- amorphous In-Ga-Zn oxide (In:Ga:Zn = 1:2:1), Ga atom (with a share of the trapped electrons; neighbours O at 1.86, 1.88 and 1.91 Å; nearest metal In at 2.76 Å; 1.31 Å from the defect) at an O vacancy with one H 3.9 Å away (charge -1; as H on metal; the missing O was bonded to 2 Ga and 1 Zn; the metals nearest to the vacant site are Ga at 1.3 Å, Ga at 2.1 Å, In at 2.1 Å, Ga at 3.3 Å and Ga at 3.4 Å): r2SCAN (remark: not checked against measurements; a learned potential made the glass; metals trap two of the electrons, and in HSE06 such forms are almost never as stable as charge +1; without the cell's charged background, about 0.2 eV higher per unit of positive charge; with the core hole its sign may differ) Ga 1s binding energy shift without final-state effects, relative to the Ga average in the defect-free film 0.01 eV, initial-state Ga 1s core-level shift (CLS) from the same atom's binding energy in the pristine structure 0.01 eV
- a-Ga2O3, Ga atom (with a share of the trapped electrons; neighbours O at 1.90, 1.94 and 2.01 Å; H at 2.07 Å; nearest metal Ga at 2.49 Å; 1.44 Å from the defect) at an O vacancy holding one H (charge -1; as H on metal; the missing O was bonded to 3 Ga; nearest metals Ga at 1.4 Å, Ga at 1.7 Å, Ga at 2.1 Å, Ga at 3.1 Å and Ga at 3.5 Å): r2SCAN (remark: not checked against measurements; a learned potential made the glass; metals trap two of the electrons; without the cell's charged background, about 0.2 eV higher per unit of positive charge; with the core hole its sign may differ) Ga 1s binding energy shift without final-state effects, relative to the Ga average in the defect-free film -0.36 eV, initial-state Ga 1s core-level shift (CLS) from the same atom's binding energy in the pristine structure -0.26 eV
- amorphous In-Ga-Zn oxide (In:Ga:Zn = 2:3:1), Ga atom (bonded to 5 O; 3.85 Å from the defect) at an O vacancy holding one H (charge -1; as H on metal; the missing O was bonded to 1 In, 1 Ga and 1 Zn; nearest metals In at 1.8 Å, Zn at 2.1 Å, Ga at 2.3 Å, In at 3.2 Å and In at 3.3 Å): r2SCAN (remark: not checked against measurements; a learned potential made the glass; it may ionize in a larger cell; metals trap two of the electrons, and in HSE06 such forms are almost never as stable as charge +1; includes a lasting rearrangement of the glass; without the cell's charged background, about 0.2 eV higher per unit of positive charge; with the core hole its sign may differ) Ga 1s binding energy shift without final-state effects, relative to the Ga average in the defect-free film -0.06 eV, initial-state Ga 1s core-level shift (CLS) from the same atom's binding energy in the pristine structure -0.08 eV
- amorphous oxide with a metal composition of In:Ga:Zn = 1:3:2, Ga atom (bonded to 4 O; 3.93 Å from the defect) at an O vacancy holding one H (charge -1; as H on metal; the missing O was bonded to 2 Ga and 2 Zn; nearest metals Ga at 1.8 Å, Zn at 2.2 Å, Ga at 2.4 Å, Zn at 3.3 Å and Ga at 3.6 Å): r2SCAN (remark: not checked against measurements; a learned potential made the glass; metals trap two of the electrons, and in HSE06 such forms are almost never as stable as charge +1; without the cell's charged background, about 0.2 eV higher per unit of positive charge; with the core hole its sign may differ) Ga 1s binding energy shift without final-state effects, relative to the Ga average in the defect-free film 0.13 eV, initial-state Ga 1s core-level shift (CLS) from the same atom's binding energy in the pristine structure 0.03 eV
- amorphous Ga-Zn oxide (Ga:Zn = 5:1), Ga atom (bonded to 5 O; 3.35 Å from the defect) at an O vacancy holding one H (charge -1; as H on metal; the missing O was bonded to 3 Ga; nearest metals Ga at 1.8 Å, Ga at 1.8 Å, Ga at 2.5 Å, Ga at 3.4 Å and Ga at 3.7 Å): r2SCAN (remark: not checked against measurements; a learned potential made the glass; metals trap two of the electrons; without the cell's charged background, about 0.2 eV higher per unit of positive charge; with the core hole its sign may differ) Ga 1s binding energy shift without final-state effects, relative to the Ga average in the defect-free film -0.53 eV, initial-state Ga 1s core-level shift (CLS) from the same atom's binding energy in the pristine structure -0.55 eV
- amorphous oxide with a metal composition of In:Ga:Zn = 1:4:1, Ga atom (bonded to 5 O; 3.23 Å from the defect) at an O vacancy holding one H (charge +1; as H on metal; the missing O was bonded to 1 In, 1 Ga and 1 Zn; nearest metals Ga at 2.1 Å, Zn at 2.1 Å, In at 2.7 Å, Ga at 2.7 Å and Zn at 3.1 Å): r2SCAN (remark: not checked against measurements; a learned potential made the glass; without the cell's charged background, about 0.2 eV higher per unit of positive charge; with the core hole its sign may differ) Ga 1s binding energy shift without final-state effects, relative to the Ga average in the defect-free film 0.04 eV, initial-state Ga 1s core-level shift (CLS) from the same atom's binding energy in the pristine structure 0.12 eV
- gallium zinc oxide (amorphous, 1 Ga per 2 Zn), Ga atom (bonded to 4 O; to 5 O without the defect; 2.42 Å from the defect) at an O vacancy (charge 0; the missing O was bonded to 3 Ga; nearest metals Ga at 1.4 Å, Ga at 1.7 Å, Ga at 2.4 Å, Zn at 3.4 Å and Zn at 3.7 Å): r2SCAN (remark: not checked against measurements; a learned potential made the glass; includes a lasting rearrangement of the glass; with the core hole its sign may differ) Ga 1s binding energy shift without final-state effects, relative to the Ga average in the defect-free film 0.41 eV, initial-state Ga 1s core-level shift (CLS) from the same atom's binding energy in the pristine structure -0.03 eV
- amorphous oxide with a metal composition of In:Ga:Zn = 2:1:2, Ga atom (bonded to 5 O; 3.99 Å from the defect) at interstitial H (charge +1; as a hydroxyl; nearest metals Zn at 2.4 Å, Zn at 2.4 Å, In at 2.5 Å, In at 2.6 Å and Ga at 2.7 Å): r2SCAN (remark: not checked against measurements; a learned potential made the glass; without the cell's charged background, about 0.2 eV higher per unit of positive charge; with the core hole its sign may differ) Ga 1s binding energy shift without final-state effects, relative to the Ga average in the defect-free film 0.04 eV, initial-state Ga 1s core-level shift (CLS) from the same atom's binding energy in the pristine structure 0.08 eV